First-principles data

Co4 Mn1 P1 (P4/nmm, #129) | the learned potential PET-OMATPES | energy of the lowest-lying other structure found minus that of the crystal (machine-learning interatomic potential at its own optimised geometries): 11 meV atom⁻¹
Gd1 Pt1 Si1 (Pnma, #62) | PBE | crystal density: 10.96 g/cm3 | signed distance to the hull of all other phases (positive above): -85 meV atom⁻¹ | cohesive energy: 5.75 eV atom⁻¹ | D(E_F): 0.49 per eV per atom
O6 Pa2 Sr1 (Fddd, #70) | r2SCAN | E_f: -3.86 eV atom⁻¹
Al2 Li1 Na2 P3 (C222₁, #20) | r2SCAN | E_f: -0.66 eV atom⁻¹
Cs2 O11 P4 (C2, #5) | DD-r2SCANH with spin-orbit coupling | calculated electronic band gap: 9.89 eV
LiSr2Be2N3 (C2/c) | r2SCAN+rVV10 | magnetic moment: 0.00 Bohr magnetons per atom
Co1 S4 Ti1 V1 (Imma, #74) | r2SCAN | V/N: 17.8 Å³ per atom
K2 O1 Sb2 Ti2 (P6̄m2, #187) | a learned potential, on a structure that the potential relaxed and DFT didn't | MLIP-relaxed volume (no DFT relaxation): 27.32 Å³ per atom | E_f (MLIP energy and geometry, not DFT-relaxed): -0.904 eV atom⁻¹ | energy relative to competing phases from a machine-learning potential, on a geometry optimized with the potential but not with DFT: 273 meV atom⁻¹